INT2 structure on the aqueous-phase pathway for Si–Ge scission of Si(GeH3)(SiH3)(OH)-GeH3 (a molecular model of SiGe) by the OH⁻ anion, 3 further explicit waters, etchant at 1 mol/L, associative path; at this point: with the bond broken and a new group on the center | ωB97M-V/SMD//B3LYP-D4 | q_IAO(central Si) 1.08 e | IAO atomic charge on the departing Ge atom -0.36 e
second intermediate in the aqueous cleavage of the Si-Si bond of SiF-Si at a corner of a ten-atom cage cut from silicon and capped with H, as on a (111) face (a cluster model of silicon) by F⁻ with NH4⁺, 3 further explicit waters, etchant at 1 mol/L, its parts already together, associative path; at this point: with the bond broken and a new group on the center | ωB97M-V/SMD//B3LYP-D4 | q_IAO(central Si) 1.16 e | IAO atomic charge on the departing Si atom -0.30 e | Wiberg index of the Si–O bond just formed 0.36
second intermediate in the aqueous cleavage of the Si-Si bond of SiH(OH)2-SiH3 (a cluster model of silicon) by HF with H3O⁺, 3 further explicit waters, etchant at 1 mol/L, its parts already together, associative path; at this point: with the bond broken and a new group on the center | ωB97M-V/SMD//B3LYP-D4 | q_IAO(central Si) 1.76 e | IAO atomic charge on the departing Si atom -0.21 e | Wiberg index of the Si–F bond just formed 0.63
intermediate in the aqueous cleavage of the Si-C bond of Si(OH)-CH2 at a corner of the cage Si4(CH2)6, whose other corners bear H (a cluster model of SiC) by acid hydrolysis with H3O⁺, 3 further explicit waters, etchant at 1 mol/L, dissociative path; at this point: with the bond broken and nothing in its place | ωB97M-V/SMD//B3LYP-D4 | q_IAO(central Si) 1.59 e | IAO atomic charge on the departing C atom -0.87 e